- Mg2Cd3S4Se (R3m), Mn substituting for Cd (site 3 of 3), 16.7% Mn: hybrid DFT (HSE06) lattice constant a 4.122 Å, lattice constant c 50.46 Å, mean distance from the doped site to its 4 nearest neighbours 2.478 Å, change in volume per atom -1.122 %
- (100) Ag2GaBS4 surface (#82), 11.0 Å film: r2SCAN+rVV10 electron affinity 4.46 eV
- (100) Cs2CaCl2I2 surface (#139), 8.1 Å film: hybrid DFT (HSE06) electron affinity 1.42 eV
- OsTlCl6 (R-3m): DFT (PBEsol) largest spin moment on one atom 1.501 μB
- Ru4IrNi2 (#156): DFT (PBEsol) formation energy 0.07 eV per atom
- Ge2O3, sulfur on the oxygen site in a sheet, 1 in 18: rMS-RPBEl (remark: doubtful: it includes the strain energy of another functional's geometry) substitution energy 2.67 eV
- Ti3Ge2 (P4/mbm), (100) surface, 10.1 Å film: DFT (r2SCAN) work function 3.89 eV
- MgScNiCu (#216), hafnium on the scandium site, 1 in 8: DFT (r2SCAN) density of states within about 0.4 eV of the Fermi level 0.625 states/eV per atom
- Co3Ni5 (#25), neutral missing nickel atom (site 2 of 5), 32-atom cell: PBEsol+DMFT largest lasting moment of a d shell in the paramagnet 1.012 μB, largest instantaneous moment of a d shell 1.675 μB
- Ge2N2O (#8), silver on the germanium site, 1 in 12: DFT (r2SCAN) net spin moment of the cell 1 μB, largest spin moment on one atom 0.361 μB
- ScZrSi (#157): hybrid DFT (HSE06) density of states within about 0.4 eV of the Fermi level 0.756 states/eV per atom
- stannite Cu2HgGeS4 (#121), cobalt on the germanium site, 1 in 5: DFT (r2SCAN) net spin moment of the cell 1 μB, largest spin moment on one atom 1.943 μB
- (10-10) Ca6AuSb2 surface (#189), 14.2 Å film: DFT (r2SCAN) surface energy 0.57 J/m²
- LaY2Sc2 (P4/mbm): DFT (PBEsol) formation energy 0.09 eV per atom
- (001) Bi5Se8 surface (#216), 11.9 Å film: DFT (r2SCAN) work function 5.38 eV
- Sn3Bi12S19Cl2 (#157), far pair: MACE-MPA-0 (machine-learned potential) (remark: doubtful: it includes the strain energy of another functional's geometry) interaction energy of the pair (negative for attraction) 0.137 eV
- Ti4Nb3N7 (#12), neutral carbon interstitial defect, 42-atom cell: DFT (r2SCAN) density of states within about 0.4 eV of the Fermi level 0.355 states/eV per atom
- YRh2Sn (#123), neutral missing tin atom, 32-atom cell, from the pure elements: DFT (PBEsol) formation energy 1.75 eV
- SnGe11 (#21), neutral missing germanium atom (site 4 of 5), 24-atom cell: DFT (PBEsol) density of states within about 0.4 eV of the Fermi level 0.284 states/eV per atom
- Ba3Zn2Pb4 (#12): DFT (PBEsol) density 7.612 g/cm³, mean distance to the nearest neighbour 2.974 Å, lattice constant a 12.91 Å, lattice constant b 4.835 Å, lattice constant c 9.692 Å, β of the conventional cell 98.57 °
- CaIn2SnBi2 (#26): PET-MAD-S 1.6 (machine-learned potential) (remark: doubtful: it relaxed to a cell whose proportions differ from the given one's by over 8%; without LO-TO splitting) highest zone-center phonon frequency 193 cm⁻¹
- ordered AlP0.2As0.2Sb0.6 (#160), zinc on the aluminum site (next to 3 P and 1 Sb), 1 in 20: hybrid DFT (HSE06) calculated widest gap near the Fermi level 1.145 eV, calculated gap between filled and empty levels 0.000 eV
- ScMo2Al2In2 (#44): hybrid DFT (HSE06) volume 18.2 Å³ per atom
- Mg4La2PtCu (Amm2), Co substituting for Cu, 1 in 4: hybrid DFT (HSE06) (remark: doubtful: it includes the strain energy of another functional's geometry) substitution energy 0.90 eV
- (11-20) TaCu2 surface (#191), 6.3 Å film: EAM (force field) surface energy 1.68 J/m²
- In2Ga6N7As (P3m1), neutral In vacancy (site 1 of 2), 48-atom cell: DFT-LDA (remark: doubtful: the moment doesn't fit the electron count, so bands are partly filled on this k-mesh) net spin moment of the cell 1.825 μB, largest spin moment on one atom 0.508 μB
- (100) Co4Pd3 surface (#71), 6.5 Å film: DFT (PBEsol) work function 4.55 eV
- Fr4RbBr5 (Immm), (100) surface, 5.1 Å film: DFT (r2SCAN) electron affinity 1.14 eV
- A15 V3Pd (Pm-3n), Si substituting for V, 1 in 24: HSEsol density of states within about 0.4 eV of the Fermi level 0.782 states/eV per atom
- Sr2CaSnTe4 (P2/m), Al substituting for Sn, 1 in 4: M08-HX (remark: doubtful: a hybrid seldom loses a moment, so this one has probably kept a false state from its start) calculated widest gap near the Fermi level 1.593 eV, calculated gap between filled and empty levels 0.000 eV, net spin moment of the cell 0.000 μB, largest spin moment on one atom 0.000 μB
- In2GaAs3 (#119), cadmium on the indium site, 25% Cd: DFT (r2SCAN) lattice constant a 4.163 Å, lattice constant c 18.26 Å, mean distance from the doped site to its 4 nearest neighbours 2.624 Å, change in volume per atom -0.563 %
- (11-20) MoNiCu surface (#187), 4.1 Å film: HISS calculated band gap 0.00 eV